First-principles data

Compound	Symmetry	Case	Functional	Remark	Result
antipolar orthorhombic (Pbca) HfO2 with Si on 12.5% of the cation sites, with the dopants clustered on neighbouring sites	-	Hf<sub>28</sub>Si<sub>4</sub>O<sub>64</sub> periodic cell, no epitaxial constraint, relaxed lattice	DFT-PBEsol	not checked against measurements; the monoclinic phase is strongly distorted	total energy difference with respect to the monoclinic polymorph 97.0 meV per formula unit
rutile (titania)	-	Al<sub>Ti</sub>, charge 0, spin 1/2, about C1 symmetry, nucleus: Ti with 6 O at 1.82 to 2.16 Å, 2.16 Å from the atom with the most spin	PBEsol on HSE06 geometries	-	⁴⁷Ti Fermi contact term a<sub>iso</sub> 1.85 MHz; anisotropic HFCC b(⁴⁷Ti) in A∥ = A<sub>iso</sub> + 2b 0.13 MHz; ⁴⁷Ti QCC 19.3 MHz; atomic spin population (Voronoi partitioning) -0.014 electrons
amorphous GaZnO_x (Ga/Zn = 1/5)	-	O atom (bonded to 4 Zn; 3.16 Å from the defect) at interstitial H (charge +1; as a hydroxyl; nearest metals Zn at 2.3 Å, Zn at 2.4 Å, Zn at 2.5 Å, Zn at 2.7 Å and Zn at 2.7 Å)	HSE06 on r²SCAN geometries	such values missed their lab check; a learned potential made the glass; includes a lasting rearrangement of the glass	¹⁷O C_Q 2.30 MHz
tantalum metal (Ta)	Im-3m, #229	tensile loading in the [210] direction, uniaxial stress state	DFT-r2SCAN	not checked against measurements	critical engineering strain ε<sub>c</sub> at peak tensile stress 17.5 %
monoclinic HfO<sub>2</sub>(-111) hydroxylated to 2.3 bridged and 2.3 terminal OH groups/nm²	-	C atom (in C9H17HfN2O3; bonded to 2 H, N and O) of the adsorbed product of the step O-Hf(C5H5)(NMe2)2* + O3 → O-Hf(C5H5)(NMe2)(NMeCH2-OOOH)* (earlier: HfCp(NMe2)3 binds at O-H and loses NMe2 as HNMe2), adsorption density 0.76 nm⁻²	r²SCAN on r²SCAN+rVV10 geometries	the product may have lower forms	atoms-in-molecules (AIM) charge on C in the ground state 0.79 e; net Bader charge of the core-ionized carbon atom, core-hole charge included -0.30 e; number of electrons gained by the adsorbate on core-hole formation from Bader analysis, which overestimates the charge transfer 0.17
amorphous In-Zn oxide (In:Zn = 1:3)	-	Zn atom (bonded to 4 O; 2.79 Å from the defect) at interstitial H (charge -1; as H on metal; nearest metals Zn at 1.7 Å, Zn at 1.7 Å, In at 2.6 Å, Zn at 2.8 Å and Zn at 3.0 Å)	LAK on r²SCAN geometries	such values missed their lab check; a learned potential made the glass; usually not the lowest form at this charge; includes a lasting rearrangement of the glass	⁶⁷Zn quadrupole coupling C_Q (eQV_zz/h) -16.0 MHz
interstitial H in amorphous In-Ga-Zn-O with an In:Ga:Zn atomic ratio of 3:1:1	-	sample-averaged value	r²SCAN + transition-state theory	a learned potential made the glass; the activation energy is too high, to judge by measurements	common logarithm of the defect's diffusion coefficient in cm² s⁻¹, charge state +1, 100 °C -18.7; common logarithm of the defect's diffusion coefficient in cm² s⁻¹, charge state +1, 200 °C -15.0; common logarithm of the defect's diffusion coefficient in cm² s⁻¹, charge state +1, 300 °C -12.6; common logarithm of the defect's diffusion coefficient in cm² s⁻¹, charge state +1, 400 °C -11.0
gaseous H2S	-	name: hydrogen sulfide	B2GP-PLYP-D3(BJ)//ωB97X-D3(BJ)	-	VIE 10.32 eV